Computed values

crystal, space group, system, method, result
HfSnSe₂Te₂, P-3m1, "neutral tin antisite on the hafnium site, 24 atoms/cell", MS-B86bl, N(E) within ~0.4 eV of EF 0.217 states/eV per atom
TaNb₄Si₃, C2/c, "indium incorporated on the silicon sublattice (next to 8 Nb and 2 Si), sublattice concentration 1/12", PBEsol, N(E) within ~0.4 eV of EF 0.575 states/eV per atom
SmCu₂Si₂, C2/m, "germanium incorporated on the silicon sublattice, sublattice concentration 1/12", PBEsol, N(E) within ~0.4 eV of EF 1.661 states/eV per atom; net spin magnetic moment per cell 0.029 μ_B; largest on-site spin moment 5.465 μ_B
CaPtAl, Pbcm, "neutral Pt-on-Ca antisite, 24-atom cell", LDA, N(E) within ~0.4 eV of EF 0.443 states/eV per atom
Fe₁₃Ge₃, Pm-3m, -, r2SCAN, N(E) within ~0.4 eV of EF 0.642 states/eV per atom; spin polarization near the Fermi level -44.17 %; largest on-site spin moment 2.875 μ_B
V₄Ni₅, I4/mmm, "zinc incorporated on the nickel sublattice (next to 8 Ni and 4 V), sublattice concentration 1/15", PBEsol, N(E) within ~0.4 eV of EF 1.130 states/eV per atom
Ag5ZnIn, P4/mmm, "neutral In interstitial, 28-atom cell", PBEsol, N(E) within ~0.4 eV of EF 0.288 states/eV per atom
Ta₃TiC₄, I4/mmm, -, mBEEF, N(E) within ~0.4 eV of EF 0.307 states/eV per atom